Calculated properties

Formula, Space group, Method, Remark, Shortest distance between two atoms [Å]
VGe2O6, "C2/c, no. 15", PBEsol, -, 1.744
Hf2TiN3, P21/m, r2SCAN, -, 2.163
RuRh2Pt6, C2/m, r2SCAN, -, 2.717
Ti3V2N4, "C2/m, no. 12", r2SCAN, -, 1.967
Sr2FeNbO6, "P21/c, no. 14", HSE06, not the ground state, 1.973
Sc2Ta3C4, "C2/m, no. 12", r2SCAN, -, 2.125
Na2TlAs, "P21/m, no. 11", HSE06, -, 2.925
VNi5, C2/m, r2SCAN, -, 2.446
Pt5Ge2, C2/c, r2SCAN, -, 2.462
VNbO4, "C2/m, no. 12", HSE06, -, 1.786
MgLa2Co2, "C2/m, no. 12", r2SCAN, -, 2.207
Ca2Ir2Al3, "C2/m, no. 12", r2SCAN, -, 2.511
Sr2Pt2Sn, "C2/c, no. 15", r2SCAN, -, 2.723
Sc6SiSe5, "C2/m, no. 12", r2SCAN, -, 2.593
FeCo4Ni8, "C2/m, no. 12", PBEsol, -, 2.425
LaAuO3, P21/m, HSE06, -, 1.988